{"compound": "HgReCl6", "space_group": "P-31c, no. 163", "method": "HSE", "calculated least direct gap [eV]": 2.56}
{"compound": "Hf2ON2", "space_group": "R-3m", "method": "evGW0 from r2SCAN", "least direct gap by evGW0 [eV]": 3.85}
{"compound": "Ga2Ge7", "space_group": "P-3m1, no. 164", "method": "r²SCAN", "density [g/cm³]": 5.39, "energy above competing phases [meV/atom]": 19, "cohesive energy [eV/atom]": 3.63, "states at Fermi level [per eV per atom]": 0.08}
{"compound": "Si3O6Br", "space_group": "C2/m", "method": "DD-RSH-CAM with spin-orbit coupling", "calculated band gap [eV]": 5.87}
{"compound": "LaSmSiO5", "space_group": "P-1, no. 2", "method": "r²SCAN", "energy of formation [eV/atom]": -3.56}
{"compound": "FeNi7", "space_group": "Fm-3m", "method": "r²SCAN", "shear modulus [GPa]": 105, "Young's modulus [GPa]": 271}
{"compound": "La2YFe4Rh2Si6", "space_group": "I4/mmm, no. 139", "method": "r²SCAN", "lead of parallel spins over the best other order [meV per magnetic atom]": -29}
{"compound": "GdMo16O44", "space_group": "P1, no. 1", "method": "r2SCAN+U", "remark": "not an altermagnet", "spin polarisation of a current along its best direction [%]": 0.00, "largest altermagnetic splitting [eV]": 0.00, "mean altermagnetic splitting [eV]": 0.000}
{"compound": "In2SiTe6", "space_group": "Cm", "method": "r2SCAN+rVV10", "density [g/cm³]": 6.03, "cohesive energy [eV/atom]": 2.89, "states at Fermi level [per eV per atom]": 0.401}
{"compound": "CoWO3(SeO4)", "space_group": "Cmc21, no. 36", "method": "r2SCAN+U+rVV10", "volume [Å³/atom]": 12.7}
{"compound": "Ba2Sr3(BO3)3Br", "space_group": "C2221", "method": "r²SCAN", "density [g/cm³]": 4.60, "energy above competing phases [meV/atom]": 14, "cohesive energy [eV/atom]": 6.08}
{"compound": "Mn3AlAs3", "space_group": "C2221", "method": "r2SCAN+rVV10", "calculated least direct gap [eV]": 0.48}
{"compound": "AcFeNi2", "space_group": "R-3m", "system": "(0001) surface", "method": "GGA-PBEsol", "surface energy [J/m2]": 1.38}
{"compound": "Co3WN5", "space_group": "P3m1, no. 156", "method": "r²SCAN", "remark": "the magnetic order is undecided", "net moment [μB/atom]": 0.31}
{"compound": "Ti2Se5", "space_group": "Cmcm, no. 63", "method": "r2SCAN+rVV10", "density [g/cm³]": 4.84, "energy above competing phases [meV/atom]": 73, "cohesive energy [eV/atom]": 4.38, "states at Fermi level [per eV per atom]": 0.04}
{"compound": "Y5C3As", "space_group": "Pbam", "method": "r²SCAN", "energy of formation [eV/atom]": -0.73}